Calculations on TaSbO₄ [Pna2₁, #33] with r²SCAN, averaged at 300 K yield an avg. m_h* of 2.97 m0. Calculations on TiThBr₈ [P4̄3m, #215] with r²SCAN+rVV10 yield a net magnetization of 0.00 Bohr magnetons per atom. With r²SCAN+rVV10, we obtain for PbFCl-type BaHBr an enthalpy of formation of -1.69 eV atom⁻¹. With r²SCAN+rVV10, we obtain for TaBa₂SbO₆ [Fm3̄m, #225] an enthalpy of formation of -2.79 eV atom⁻¹. Calculations on SnLiCl₃ [R3̄, #148] with DFT-PBE yield an enthalpy of formation of -1.33 eV atom⁻¹. Calculations on Ga₂TeSe₂ [Cc, #9] with r²SCAN+rVV10 yield a net magnetization of 0.00 Bohr magnetons per atom. Calculations on monoclinic SnLi₂O₃ with DFT-r2SCAN yield a net magnetization of 0.00 Bohr magnetons per atom. With PBE+D3, we obtain for As₃Se₄I [R3m, #160] a density of 5.68 g/cm³. Calculations on LaPS₄ [P2₁/c, #14] with r²SCAN+rVV10 yield a net magnetization of 0.00 Bohr magnetons per atom. Calculations on MoP₂H [R3̄m, #166] with r²SCAN+rVV10 yield a density of 4.51 g/cm³, a decomposition energy ΔE_d (compound minus competing phases) of 77 meV per atom and a cohesive energy of 4.22 eV atom⁻¹. With DFT-r2SCAN, we obtain for BaInSnP2 [P-3m1] a net magnetization of 0.00 Bohr magnetons per atom. Calculations on Zn₂Cu₃Li [P3̄m1, #164] with PET-OMAD, Reuss's bound at 300 K, on a structure that the potential relaxed and DFT didn't yield a MLIP-predicted bulk modulus (Reuss average) at 300 K of 92.1 GPa. Calculations on N₃Br [Pm, #6] with DFT-r2SCAN yield a cell volume per atom of 26.8 Å³/atom. With DFT-r2SCAN, we obtain for Ti2ZnB2 [P4/mbm] a density of 5.52 g/cm³, a decomposition energy ΔE_d (compound minus competing phases) of 123 meV per atom, a cohesive energy of 5.30 eV atom⁻¹ and a D(E_F) of 0.29 per eV per atom. With r²SCAN+rVV10, we obtain for GaSrLiH₆ [F4̄3m, #216] a cell volume per atom of 11.0 Å³/atom. With DFT-r2SCAN, we obtain for GaAgTl₂F₆ [Fm3̄m, #225] a cell volume per atom of 15.9 Å³/atom. Calculations on Ac₂AsO₄N₃ [P1̄, #2] with DFT-r2SCAN yield an ion-clamped dielectric constant of 3.29. With DFT-r2SCAN, we obtain for AgMoO2(AsO4) [Pnma] a computed Kane energy at the minimum direct band gap of 0.02 eV. With r²SCAN+rVV10, we obtain for CaCl2 [Pbcn] a Λ_50 at 300 K (phonon BTE, r2SCAN) of 5.5 nm, an average lattice thermal conductivity κ_L at 300 K without isotope scattering (Boltzmann transport equation, r2SCAN) of 1.96 W/(m·K), a relative weight of four-phonon processes in the scattering of heat-conducting phonons at 300 K (r2SCAN Boltzmann transport) of 18 % and a largest principal value of the r2SCAN BTE lattice thermal conductivity tensor at 300 K of 2.12 W/(m·K). With r²SCAN+rVV10, we obtain for clinopyroxene MgGeO₃ a net magnetization of 0.00 Bohr magnetons per atom. Calculations on RbInTe2 [I4/mcm] with r²SCAN+rVV10 yield an electron effective mass for density of states calculations of 0.31 m0, an electron effective mass in the lightest direction of 0.28 m0, an electron effective mass in the heaviest direction of 0.35 m0, an energy separation to the next conduction band at the CBM of 2.13 eV, a valence-band DOS effective mass of 2.47 m0 and a minimum eigenvalue of the hole effective-mass tensor of 0.75 m0. Calculations on PbPdRhSb [P3m1, #156] with DFT-PBEsol yield a computed energy band gap of 0.00 eV. Calculations on Pt₂Ba₂I [P6₃/mmc, #194] with r²SCAN+rVV10 yield a transport spin polarisation P_t (negative for minority spin) of 14 %, a square root of the Fermi-surface average of v_F² of 3.14 10⁵ m/s, a minimum plasma frequency over all directions of 0.89 eV, a ρλ product of 34.2 10⁻¹⁶ Ω m², a ρλ figure of merit along the optimum axis of 23.7 10⁻¹⁶ Ω m² and a resistivity × electron MFP, worst axis of 314.8 10⁻¹⁶ Ω m². With r²SCAN+rVV10, we obtain for MgAl2P2 [P63/mmc] a net magnetization of 0.00 Bohr magnetons per atom.